DFT results

crystal; symmetry; system; method; remark; total spin moment per cell [μB]
ordered Sn0.5Si0.5O2; Cmmm; neutral tin monovacancy (VSn), biaxially strained by -1.5% in the (010) plane (tetragonal {110}), cell of 24 atoms; DFT (PBEsol); doubtful; 1.999